First-principles data

Q: What does r²SCAN+rVV10 give for the reaction H2 → H* + H* (dissociative adsorption) on monolayer MoS2, with one top S in 16 missing (1.40 nm² supercell) (remark: a much lower form of the product may exist; a structure isn't fully relaxed)?
A: The new H-S bond length in the product is 1.35 Å and the new H-Mo bond length in the product is 1.86 Å.